Simulation summary

We ran PBE on RuTiO4 (Cmmm, No. 65) and found that its magnetization M is 0.22 Bohr magnetons per atom.

When CaFe4B4 (P42/n, No. 86) is calculated with PBE, the magnetization M is 0.24 Bohr magnetons per atom.

We ran AM05 on Mn4SeTe3 (P-6m2, No. 187) (remark: not the ground state) and found that its magnetization M is 1.83 Bohr magnetons per atom.

We ran r2SCAN on NaAg2MnF6 (P21/c, No. 14) and found that its magnetization M is 0.40 Bohr magnetons per atom.